Computed values

amorphous hydrogenated carbon (a-C:H) containing 36 at.% hydrogen (C96H54 model), one HCl molecule, at one cell's bottleneck, in a ring of 17 C atoms, centred 1.51 Å from the nearest atom of the undisturbed glass, closest contact H to C 1.92 Å by transition-state theory on r²SCAN+rVV10 (remark: not checked against measurements; the glass is a bond-switching model; may hold only below about 10^4 Pa; for the intact gas, which may also react with the glass; uncertain by an order of magnitude or more; a real film may be far more permeable) => cell-specific log10 permeability (mol/(m s Pa), dilute gas, T = 25 °C) -58.2
the reaction 2 Ru(acac)3(g) + 15 H2(g) + 3 SiH4(g) → Ru2Si3(s) + 15 C2H4(g) + 12 H2O(g), acac: acetylacetonate by ωB97M(2) with measured sublimation enthalpies and rev-vdW-DF2's formation energy of the solid (remark: the same calculation in ωB97M-V missed its lab check) => reaction enthalpy at 298 K -2.74 eV